Calculated properties

| Crystal | Symmetry | Method | Remark | Energy relative to the composition-weighted average of BSi2P and GaSi2P in their I-42d forms [meV per atom] |
|---|---|---|---|---|
| GaBSi4P2 | I-4 | WC | doubtful: it includes the strain energy of another functional's geometry | 55.89 |